Simulation summary

[PBEsol] BaPdO3 in P6_3mc: elastic constant C33 = 199.2 GPa, elastic constant C44 = 11.82 GPa, Poisson's ratio (Hill average) = 0.322, longitudinal speed of sound in a polycrystal = 4.039 km/s, transverse speed of sound in a polycrystal = 2.072 km/s, elastic Debye temperature = 281.3 K
[r2SCAN] CaV2O6 in C2/m, ε = +1% along [001], all other strain components zero: mean distance to the nearest neighbour = 1.776 Å, shortest distance from O to its first shell of neighbours = 1.622 Å, longest distance from O to its first shell of neighbours = 1.992 Å